DFT results

Crystal, Symmetry, Functional, Formation energy [eV per atom]
BaNiGa2, Cmcm, DFT (r2SCAN), -0.47